DFT results

Q: What does rev-vdW-DF2 give for the band of the torsion of OH bonded to Si (mixed with the bend of OH bonded to Hf; 2 modes per cell) at the reacting site after the step Hf-O-H* + SiCl4 → Hf-O-SiCl3* + HCl (earlier: HfCl4 binds at O-H and loses Cl as HCl, then H2O replaces the grafted group's Cl with OH, releasing HCl (three times)) on α-cristobalite SiO2(101) with 4.9 single silanols per nm² (1.6 nm² cell) (remark: such values missed their lab check in r2SCAN+rVV10; the product may have lower forms)?
A: The harmonic wavenumber (intensity-weighted mean) is 768 cm-1.